Calculated properties

With DD-PBE0 on HSE06 geometries, we obtain for a substitutional beryllium atom neighboring a substitutional beryllium atom in diamond (carbon) (charge 0, spin 1, about C3v symmetry, nucleus: C with 4 C at 1.52 to 1.55 Å, 1.52 Å from the atom with the most spin, mean of 6 alike) an isotropic ¹³C hyperfine coupling constant of -2.14 MHz, a ¹³C anisotropic hyperfine parameter b (A∥ = a + 2b) of 1.63 MHz and a spin density integrated over the atom's Voronoi cell of 0.018 electrons.
Calculations on sulfur replacing carbon neighboring a carbon interstitial in 4H-carborundum (space group P6₃mc) (4H polytype, charge +1, spin 1/2, on the hexagonal site of C, about C1 symmetry, nucleus: C with 4 Si at 1.86 to 1.89 Å, 2.69 Å from the atom with the most spin) with PBEsol on HSE06 geometries yield an isotropic ¹³C hyperfine coupling constant of 24.6 MHz, a ¹³C anisotropic hyperfine parameter b (A∥ = a + 2b) of 3.07 MHz and a spin density integrated over the atom's Voronoi cell of 0.030 electrons.